Q: What does rev-vdW-DF2 give for SiH2I at the Si-terminated (111) surface of CoSi2 precovered by 3.4 acac per nm² (1.49 nm² cell, acac: acetylacetonate) (remark: the surface itself rearranges; the layer rearranges into a higher form than its reference, and a lower one may exist; the layer has a lower arrangement that the search missed)?
A: The shortest bond from adsorbate Si to surface Co is 2.26 Å, the shortest bond from adsorbate Si to surface Si is 2.58 Å, the longest Si-H bond length within the adsorbate is 1.51 Å and the Si-I bond length within the adsorbate is 2.65 Å.

Q: What does rev-vdW-DF2 give for the SiHI2 adsorbate on a CoSi(100) slab with Co/Si termination and 1.9 preadsorbed C5H5 per nm² (in-plane cell area 1.56 nm²)?
A: The shortest bond from adsorbate Si to surface Co is 2.22 Å, the shortest bond from adsorbate Si to surface Si is 2.72 Å, the shortest bond from adsorbate H to surface Co is 1.57 Å, the shortest bond from adsorbate I to surface Co is 2.61 Å, the longest I-Si bond length within the adsorbate is 2.80 Å and the Si-H bond length within the adsorbate is 1.76 Å.